First-principles data

r2SCAN run on MoNi₂Pd₅ in Pbam finished: quadrupole coupling size (Ni) = 14.7 MHz, highest NQR line (Ni) = 7.40 MHz